Calculated properties

formula; space group; functional; G_Hill [GPa]; Hill-averaged Young's modulus [GPa]; ν (Hill average); isotropic aggregate V_P [km s⁻¹]; isotropic aggregate V_S [km s⁻¹]; θ_D from the mean sound velocity [K]
Zn2Hg2S3Te; Cm, #8; SevenNet-l3i5 (machine-learned potential); 16.61; 44.95; 0.353; 3.463; 1.649; 187.2